Within r2SCAN+rVV10, AlCl3 on Si(111) terminated by one H atom per surface Si atom (not dissociated, surface concentration 0.87E14 cm-2) is found to have a shortest bond from adsorbate Al to surface H of 1.83 Å and a largest change in Al-Cl bond length on adsorption of 0.026 Å.